Calculated properties

Within LDA, CuV2S4 [Fd-3m] (at 1.5 GPa) is found to have a density of states within about 0.4 eV of the Fermi level of 0.880 states/eV per atom and a largest spin moment on one atom of 0.000 μB.
tetragonal Ga1 Lu5 N8 Y2 [P4/mmm, no. 123] was studied in r2SCAN, where its elastic constant C13 equals 95.92 GPa, its elastic constant C33 equals 362.6 GPa, its elastic constant C44 equals 139.5 GPa, its Poisson's ratio (Hill average) equals 0.198, its longitudinal speed of sound in a polycrystal equals 6.135 km/s and its transverse speed of sound in a polycrystal equals 3.765 km/s.
trigonal Pb1 Te4 Zn3 [P3m1, no. 156] was studied in optB88-vdW, where its calculated band gap equals 0.75 eV.
Within PBEsol, orthorhombic As1 Ge2 Sn1 [Pmm2, no. 25] is found to have a lattice constant a of 5.365 Å, a lattice constant b of 5.388 Å, a lattice constant c of 2.891 Å, a density of 6.734 g/cm³ and a mean distance to the nearest neighbour of 2.757 Å.